First-principles data

Within HSE06 hybrid DFT, the C–vacancy complex ($\mathrm{C_{B}}$–$\mathrm{V_{B}}$) in hexagonal boron nitride (at the measured lattice, charge -1, spin 1/2, about Cs symmetry) is found to have an integrated spin density summed over all B sites of 0.01 electrons, an integrated spin density summed over all C sites of 0.00 electrons and an integrated spin density summed over all N sites of 0.99 electrons.